Crystal & System & Theory & Remark & Segregation energy from its most stable site in bulk Ru (negative if bound) (most stable site) [eV] \\
\hline
O at the (11$\bar{2}$3)[1$\bar{1}$00] symmetric tilt grain boundary in hcp Ru & solute concentration per unit boundary area: 1.21 nm⁻² & RPBE & the same calculation in r2SCAN missed its lab check & -1.60 \\